DFT results

YAlAs2 (#31); r²SCAN+rVV10; volume: 24 Å³ per atom